DFT results

compound & symmetry & system & method & remark & total-energy difference E − E(ordered P2/m) [meV atom⁻¹] \\
\hline
Y4AsSb2Se & Imma & Imma order with 62% unlike pairs & LDA & doubtful: it includes the strain energy of another functional's geometry & 22.05 \\